Calculated properties

| formula | space group | case | method | remark | result |
|---|---|---|---|---|---|
| C at an interstitial site near the interface of nitrided SiO2 on 4H-SiC(11-20) | - | in 4H-SiC at 7.3 Å from interface 2, charge-dependent bonding: 1 C + 2 Si (+2), 1 C + 3 Si (-2) | TASK | one site in one model; shallow levels aren't counted | stable charge with the Fermi level at the VBM of 4H-SiC 2 e; stable charge with the Fermi level at the CBM of 4H-SiC -2 e |
| a-Ga2O3 | - | Ga atom (bonded to 4 O; 3.76 Å from the defect) at an O vacancy holding two H (charge +2; as one H on metal and a hydroxyl; the missing O was bonded to 3 Ga; nearest metals Ga at 1.7 Å, Ga at 2.1 Å, Ga at 2.9 Å, Ga at 3.3 Å and Ga at 3.4 Å) | HSE06 on r2SCAN geometries | such values missed their lab check; a learned potential made the glass | quadrupole coupling C_Q of ⁷¹Ga -27.3 MHz |
| amorphous HfO2 on amorphous SiO2 | - | Si atom (bonded to 1 H at 1.45 Å and 3 O at 1.63 to 1.64 Å; bonded to the added H; 0.2 Å into the amorphous SiO2 from the interface) at interstitial H (charge -1; 0.4 Å into the amorphous SiO2 from the interface) in a stack | r2SCAN ΔSCF on HSE06 geometries | atoms' shifts narrowly missed their lab check; one small model of the interface; includes a wider rearrangement of the stack; the frozen core made Si's shifts 12% too large in test molecules | core-level Si 2p binding-energy shift (relative to the same atom without the defect) -0.92 eV |
| clean RuO2(110) surface | - | ordered monolayer of the alcohol C4H10O (R-OH → RO* + H*, R = butyl, H* on a surface anion), coverage 2.55 molecules nm⁻², 1 per surface cell | rev-vdW-DF2 | this kind of calculation missed its lab check; r2SCAN+rVV10's magnetism here may be an artefact; such tilts were far too large; without spin, though the layer may be magnetic | tilt of the tails from the surface normal 60 degrees |
| amorphous In-Ga-Zn oxide (In:Ga:Zn = 5:1:6) | - | Zn atom (bonded to 4 O; 3.09 Å from the defect) at an O vacancy with one H 2.7 Å away (charge -1; as H on metal; the missing O was bonded to 1 In and 3 Zn; the metals nearest to the vacant site are Zn at 1.6 Å, Zn at 1.8 Å, In at 2.0 Å, Zn at 2.2 Å and Zn at 3.1 Å) | r2SCAN | such values missed their lab check; a learned potential made the glass; it may ionize in a larger cell; metals trap two of the electrons, and in HSE06 such forms are almost never as stable as charge +1 | quadrupole coupling C_Q of ⁶⁷Zn -16.9 MHz; field-gradient asymmetry η 0.57 |
| the aqueous cleavage of the Si-Si bond of SiF3-Si(OH)3 (a cluster model of silicon) by HF2⁻ | - | 3 further explicit waters, etchant at 1 mol/L, associative path | r2SCAN-D4/SMD//B3LYP-D4 | this method missed its lab check | Gibbs energy of the fourth transition state relative to the separated reactants (2 H transfers, 25 °C) 18.0 kJ/mol; Gibbs energy of the product complex relative to the separated reactants (25 °C) -187.9 kJ/mol |
| ScAl3 | Pm-3m | L1₂ structure, superimposed hydrostatic pressure of 8 GPa, [100] tension, other stresses relaxed, stress and strain relative to the pressurized cell | r2SCAN | - | transverse strain (perpendicular to the load and to [010], at 15% tensile strain) -2.5 % |
| a-InGaZnO (In:Ga:Zn = 1:3:2) | - | O atom (bonded to 1 In, 1 Ga and 1 Zn; 2.84 Å from the defect) at an O vacancy (charge 0; the missing O was bonded to 2 In, 1 Ga and 1 Zn; nearest metals In at 1.8 Å, Zn at 1.9 Å, In at 2.3 Å, Zn at 3.2 Å and Ga at 3.2 Å) | r2SCAN | such values missed their lab check; a learned potential made the glass; includes a lasting rearrangement of the glass | quadrupole coupling C_Q of ¹⁷O 3.79 MHz; field-gradient asymmetry η 0.50 |
| MgO | Fm-3m | pair made of a gallium atom occupying a magnesium lattice site and a gallium atom occupying a magnesium lattice site, charge +1, spin 1/2, about C2v symmetry, nucleus: O with 1 Ga at 2.07 Å and 5 Mg at 2.09 to 2.13 Å, 2.07 Å from the atom with the most spin, mean of 2 alike | PBEsol on HSE06 geometries | this charge is never the stable one | isotropic ¹⁷O hyperfine coupling a -103 MHz; axial ¹⁷O hyperfine coupling b (A∥ = a + 2b) -8.25 MHz; quadrupole coupling eQVzz/h of ¹⁷O -1.98 MHz; net spin on the atom (in its Voronoi cell) 0.062 electrons |
| aqueous cleavage of the Si-N bond of Si(OSi(OH)3)(OH)2-NHSiH3 (a cluster model of nitride with silica on it) by two HF | - | extra explicit H2O: 3, etchant: 1 mol/L, preassociated, mechanism: associative | ωB97M-V/SMD//B3LYP-D4 | this method missed its lab check; the change with temperature is unreliable; ωB97M-V's Si-N barriers are far below those from measured etch rates | Gibbs energy barrier at 80 °C (largest rise from the reactants or any minimum reached first) 41.7 kJ/mol; log10 of the Eyring rate per bond in s⁻¹ (80 °C, 1 mol/L of preassociated etchant) 6.7 |
| cubic BAs | F-43m | Si on As's site next to interstitial H, charge 0, Cs symmetry, local vibrational mode: the 4th highest of 9 | r2SCAN | - | harmonic wavenumber 782 cm-1; harmonic wavenumber (³⁰Si in place of ²⁸Si at the defect's Si) 778 cm-1 |
| HfC | Fm-3m | Ga on Hf's site | optB86b-vdW on r2SCAN geometries | not checked against measurements | solution energy (against bulk Ga and bulk Hf) 5.93 eV |
| hydrogen-free silicon oxycarbide glass with 9 atomic percent carbon (simulated as Si42C10O64) | - | reaction Si-O + H2S → Si-SH + H-O of one molecule with one Si-O bond, for one representative 1.66 Å Si–O bond, attacked Si coordinated by 3 O and 1 C, leaving O by 2 Si, Si–O–Si angle 129° | r2SCAN+rVV10 | the glass is a bond-switching model | zero-point correction to the energy of the molecule beside the bond before it reacts (relative to the free gas and the empty glass) 0.05 eV |
| cyclo[C(CH3)CH(Si)CHCHCH] adsorbed on the mixed Sc/Si termination of ScSi(010), axes labelled c < a < b | - | - | rev-vdW-DF2 | some starts fell apart, so it may be short-lived | shortest bond from adsorbate C to surface Sc 2.79 Å; shortest bond from adsorbate Si to surface Si 2.34 Å; shortest bond from adsorbate Si to surface Sc 2.72 Å; longest C-C bond length within the adsorbate 1.50 Å; C-Si bond length within the adsorbate 2.02 Å |
| amorphous Ga-Zn oxide (Ga:Zn = 2:1) | - | O atom (bonded to 2 Ga and 1 Zn; 3.64 Å from the defect) at an O vacancy (charge +2; the missing O was bonded to 2 Ga and 1 Zn; nearest metals Ga at 2.0 Å, Ga at 2.4 Å, Zn at 2.9 Å, Ga at 3.0 Å and Zn at 3.7 Å) | HSE06 on r2SCAN geometries | such values missed their lab check; a learned potential made the glass; includes a lasting rearrangement of the glass | quadrupole coupling C_Q of ¹⁷O 3.33 MHz |
| surface reaction SiHCH3* → CH3* + SiH* on tetragonal MoSi2(110) (Mo/Si termination) | - | - | optB88-vdW//rev-vdW-DF2 | not checked against measurements | reaction energy (each species adsorbed separately) 0.58 eV |
| transition state of the gas-phase ligand exchange Sb(N(CH3)2)3 + Si2H6 → SbH(N(CH3)2)2 + CH3N(CH3)SiH2SiH3 | - | reaction path with spin multiplicity 1 | ωB97X-D3(BJ) | - | Si-N distance (forming bond) 1.95 Å; Si-N Mayer bond order (forming bond) 0.64 |
| monolayer of MoS2, then modified (S replaced by 2 O: 2.9 per nm²) | - | recoil ejection of SO2 from the surface, kick along the outward normal to the group SO2 as a whole with ligands that it shared with its neighbours, which has 1 S-O and 1 O-Mo bonds to the surface and whose S lies 0.87 Å below the highest atom, 1.40 nm² cell at 0 K, one trajectory after a recoil of 2.577 eV | r2SCAN molecular dynamics | may be off, as the trajectory didn't conserve energy well | force pulling the SO2 back (at 20.04 fs) 1.87 eV/Å; force pulling the SO2 back (at 44.04 fs) 1.44 eV/Å; force pulling the SO2 back (at 80.04 fs) 1.08 eV/Å; force pulling the SO2 back (at 266.04 fs) -0.47 eV/Å; force pulling the SO2 back (at 401.03 fs) -0.58 eV/Å; force pulling the SO2 back (at 452.03 fs) -0.04 eV/Å |
| polar o-phase (Pca21) Hf0.5Zr0.5O2 (001) film with 6 layers of metal ions and vacuum on both sides | - | P along c, Hf/Zr alternating planes, 1×2, +P face capped with 2 OH⁻ and −P face with 2 H⁺, 1×Ca_Hf and 1×V_O per 53 Å² cell, dopants in the centre layers | r2SCAN+rVV10 | not checked against measurements; sensitive to the arrangement of H; the k-mesh can miss a band edge | ionisation energy (polarization's positive face) 6.49 eV; ionisation energy (polarization's negative face) 5.94 eV; electron affinity (polarization's positive face) 2.48 eV; electron affinity (polarization's negative face) 1.93 eV; theoretical band gap (counting any surface states) 4.0 eV |
| clean TiN(100) | - | Cl atom (in Cl2Ti; bonded to Ti, and to Ti of the surface; one of 2 alike) of the adsorbed product of the step TiCl3* → TiCl2* + Cl* (earlier: TiCl4 dissociates at its bond to Cl), surface concentration Γ = 0.86 nm⁻² | r2SCAN ΔSCF on r2SCAN+rVV10 geometries | its lab check passed, but had no case like this; the product may have lower forms | core-level Cl 2p3/2 binding energy (from the Fermi level, calibrated to one measured line) 199.42 eV |
| interstitial H near the interface of HfO2/SiO2 on Si0.75Ge0.25(001) strained to Si | - | 1.3 Å into the amorphous SiO2 from interface 1, the upper (001) face of Si0.75Ge0.25 against SiO2, bonded to 1 Si at charge +1, bonded to 1 Si at charge -1 | HSE06 | one site in one model; its rebonding leaves an atom further out short of a bond | net spin moment (charge state 0) 1 μB; length of the H atom's shortest bond, to Si (charge state 0) 1.477 Å; intrinsic atomic orbital (IAO) charge of the H atom (charge state 0) -0.16 e; largest Hirshfeld spin of one atom, on Si (charge state 0) 0.48 μB |
| reaction Hf(cyclo[CCHCHCHCH])(Cp)* → Hf(Cp)* + cyclo[CCHCHCHCH]* on Hf/N-terminated HfN(100) | - | - | r2SCAN+rVV10//rev-vdW-DF2 | this method puts whole depositions too far uphill | reaction energy (each species adsorbed separately) 1.05 eV |
| 180-degree domain wall lying in (010) in ferroelectric Pca21 Hf0.5Zr0.5O2 | - | with the tetragonal pattern kept and the polar layers shifted by half a cell, cations ordered in planes that alternate along c, at +2% biaxial strain across the polar axis | HSE06 on r2SCAN+rVV10 geometries | not checked against measurements; no true barrier, as the top lies below an end in this method | barrier for the whole wall to move one step (with oxygen staying in its cation tetrahedron) -15.5 mJ/m² |
| a-InGaZnO (In:Ga:Zn = 4:1:1) | - | Zn atom (with a share of the trapped electrons; neighbours O at 1.93, 1.94 and 2.15 Å; nearest metal In at 2.64 Å; 1.76 Å from the defect) at an O vacancy with one H 3.6 Å away (charge -1; as H on metal; the missing O was bonded to 2 In, 1 Ga and 1 Zn; the metals nearest to the vacant site are Zn at 1.8 Å, In at 1.8 Å, Zn at 2.5 Å, In at 2.7 Å and In at 3.5 Å) | r2SCAN ΔSCF | not checked against measurements; a learned potential made the glass; it may ionize in a larger cell; metals trap two of the electrons, and in HSE06 such forms are almost never as stable as charge +1; without the cell's charged background, about 0.2 eV higher per unit of positive charge | core-level Zn 2p binding-energy shift (relative to its element's mean in the defect-free film) -0.20 eV |